Ga3Co2Fe (P4/mmm, #123), +1% biaxial strain in the (001) plane by PBEsol => strain normal to the (001) plane -0.997 %